Computed values

At the r²SCAN level, rhombohedral intermetallic CaPdZnGa (space group R3m, No. 160) shows a nearest-neighbour bond length d(Pd–Ga) of 2.52 Å, a nearest-neighbour bond length d(Pd–Zn) of 2.65 Å and a nearest-neighbour bond length d(Ca–Pd) of 2.91 Å.
According to r²SCAN, tetragonal intermetallic MgWNi6 (space group P4/mmm, No. 123) has a d_NN(Ni–Ni) of 2.50 Å, a nearest-neighbour bond length d(W–Ni) of 2.50 Å and a nearest-neighbour bond length d(Mg–Ni) of 2.55 Å.
At the r²SCAN level, orthorhombic ZrNiGe (zirconium nickel germanide) (space group Pnma, No. 62) shows a nearest-neighbour bond length d(Ni–Ge) of 2.40 Å and a nearest-neighbour bond length d(Zr–Ge) of 2.75 Å.
At the r²SCAN+rVV10 level, orthorhombic BaCaCuTe3 (barium calcium copper telluride) (space group Cmcm, No. 63) shows a nearest-neighbour bond length d(Cu–Te) of 2.62 Å, a nearest-neighbour bond length d(Ca–Te) of 3.06 Å and a nearest-neighbour bond length d(Ba–Te) of 3.47 Å.
At the r²SCAN level, hexagonal intermetallic YAu4Bi (space group P6/mmm, No. 191) shows a d_NN(Au–Au) of 2.78 Å, a nearest-neighbour bond length d(Y–Au) of 3.16 Å and a nearest-neighbour bond length d(Y–Bi) of 3.21 Å.
At the r²SCAN level, tetragonal intermetallic HfTa2Ir9 (space group P4/mmm, No. 123) shows a nearest-neighbour bond length d(Ta–Ir) of 2.72 Å, a d_NN(Ir–Ir) of 2.74 Å and a nearest-neighbour bond length d(Hf–Ir) of 2.77 Å.
According to r²SCAN, rhombohedral YNiSi2 (yttrium nickel silicide) (space group R-3m, No. 166) has a nearest-neighbour bond length d(Ni–Si) of 2.32 Å and a nearest-neighbour bond length d(Y–Si) of 2.92 Å.
According to r²SCAN+rVV10, monoclinic AuGeBi (space group C2, No. 5) has a d_NN(Ge–Ge) of 2.48 Å, a nearest-neighbour bond length d(Au–Ge) of 2.49 Å and a nearest-neighbour bond length d(Ge–Bi) of 2.76 Å.
At the r²SCAN level, rhombohedral Ti5Au2C3 (titanium gold carbide) (space group R-3m, No. 166) shows a nearest-neighbour bond length d(Ti–C) of 2.08 Å and a nearest-neighbour bond length d(Ti–Au) of 2.86 Å.
According to r²SCAN, hexagonal intermetallic LaZn2 (space group P6/mmm, No. 191) has a d_NN(Zn–Zn) of 2.65 Å and a nearest-neighbour bond length d(La–Zn) of 3.25 Å.
According to r²SCAN, tetragonal intermetallic CrMnFe (space group I4mm, No. 107) has a nearest-neighbour bond length d(Cr–Fe) of 2.51 Å and a nearest-neighbour bond length d(Cr–Mn) of 2.54 Å.
At the r²SCAN level, orthorhombic Pd6Au5As (palladium gold arsenide) (space group Immm, No. 71) shows a nearest-neighbour bond length d(Pd–As) of 2.48 Å and a nearest-neighbour bond length d(Pd–Au) of 2.73 Å.
At the r²SCAN+rVV10 level, rhombohedral Tl8TeCl6 (space group R-3, No. 148) shows a nearest-neighbour bond length d(Tl–Cl) of 3.04 Å and a nearest-neighbour bond length d(Tl–Te) of 3.25 Å.
According to r²SCAN, tetragonal La2Pd4AsP3 (space group P-4m2, No. 115) has a nearest-neighbour bond length d(Pd–P) of 2.40 Å, a nearest-neighbour bond length d(Pd–As) of 2.48 Å and a nearest-neighbour bond length d(La–Pd) of 3.25 Å.
According to r²SCAN, cubic Tl4CaPu3O12 (thallium calcium plutonium oxide) (space group Im-3m, No. 229) has a nearest-neighbour bond length d(Pu–O) of 1.92 Å, a nearest-neighbour bond length d(Ca–O) of 2.38 Å and a nearest-neighbour bond length d(Tl–O) of 3.04 Å.
At the r²SCAN+rVV10 level, PuI2F4 (space group P-1) shows a nearest-neighbour bond length d(Pu–F) of 2.25 Å and a d_NN(I–I) of 2.66 Å.
According to r²SCAN, hexagonal intermetallic Zr3Ru2IrGa3 (space group P-62m, No. 189) has a nearest-neighbour bond length d(Ir–Ga) of 2.57 Å, a nearest-neighbour bond length d(Ru–Ga) of 2.67 Å and a nearest-neighbour bond length d(Zr–Ru) of 2.78 Å.
According to r²SCAN, Ni14PtZn (space group Amm2) has a d_NN(Ni–Ni) of 2.44 Å, a nearest-neighbour bond length d(Ni–Pt) of 2.49 Å and a nearest-neighbour bond length d(Pt–Zn) of 2.50 Å.
At the r²SCAN level, Y2Ir3Pd2B4 (space group Fmmm) shows a nearest-neighbour bond length d(Ir–B) of 2.11 Å, a nearest-neighbour bond length d(Pd–B) of 2.34 Å and a nearest-neighbour bond length d(Y–B) of 2.82 Å.
According to r²SCAN+rVV10, orthorhombic K2PtP2 (potassium platinum phosphide) (space group Cmcm, No. 63) has a d_NN(P–P) of 2.18 Å, a nearest-neighbour bond length d(Pt–P) of 2.40 Å and a nearest-neighbour bond length d(K–P) of 3.22 Å.
According to r²SCAN+U, monoclinic Cs2PbV3F12 (cesium lead vanadium fluoride) (space group C2/m, No. 12) has a nearest-neighbour bond length d(V–F) of 1.92 Å, a nearest-neighbour bond length d(Pb–F) of 2.41 Å and a nearest-neighbour bond length d(Cs–F) of 3.04 Å.
At the r²SCAN level, trigonal intermetallic RhPtBi2 (space group P-3m1, No. 164) shows a nearest-neighbour bond length d(Rh–Bi) of 2.80 Å and a nearest-neighbour bond length d(Rh–Pt) of 2.81 Å.
At the r²SCAN level, orthorhombic intermetallic Ba4Cu3Ga (space group Pmm2, No. 25) shows a d_NN(Cu–Cu) of 2.48 Å, a nearest-neighbour bond length d(Cu–Ga) of 2.49 Å, a nearest-neighbour bond length d(Ba–Cu) of 3.26 Å and a nearest-neighbour bond length d(Ba–Ga) of 3.31 Å.
According to r²SCAN+rVV10, monoclinic C7H5Br2O2Re (space group P2_1/m, No. 11) has a nearest-neighbour bond length d(H–C) of 1.08 Å, a nearest-neighbour bond length d(C–O) of 1.15 Å, a nearest-neighbour bond length d(Re–C) of 1.91 Å and a nearest-neighbour bond length d(Re–Br) of 2.60 Å.